PBEsol run on rhombohedral gallium aluminum nitride Ga6AlN7 (No. 160) finished: shear modulus (Hill average) = 107.3 GPa, Young's modulus (Hill average) = 270.9 GPa, elastic constant C11 = 366.2 GPa, elastic constant C12 = 118.1 GPa
PET-OMAD-S (machine-learned potential) run on ZrPdIn5 (P4/mmm), neutral In interstitial, 28-atom cell, from the pure elements finished: defect formation energy = 1.77 eV
OFR2 run on cubic iron aluminum germanide Fe2AlGe (No. 221), Pb at the Ge position (site 1 of 2), site fraction 1/8 finished: density of states within about 0.4 eV of the Fermi level = 0.850 states/eV per atom, spin polarisation near the Fermi level = -23.18 %, net spin moment of the cell = 2.458 μB, largest spin moment on one atom = 0.406 μB
HSE06 run on Ge (P42/mnm) finished: calculated band gap = 1.53 eV
PBEsol run on InAlBP3 (Pmn21), Sn substituting for In, 1 in 4 (remark: doubtful) finished: substitution energy = 0.72 eV
r2SCAN run on orthorhombic LaPtGa2Al intermetallic (No. 44) finished: energy of formation = -0.95 eV per atom
r2SCAN+SOC run on NpSi3 (P4/mmm) finished: density of states within about 0.4 eV of the Fermi level = 0.680 states/eV per atom, largest spin moment on one atom = 2.651 μB, largest orbital moment on one atom, in size = 1.310 μB
r2SCAN run on cubic lithium lanthanum niobium oxide Li3LaNb4O12 (No. 204), Zn at the Li position, site fraction 1/6 finished: density of states within about 0.4 eV of the Fermi level = 0.239 states/eV per atom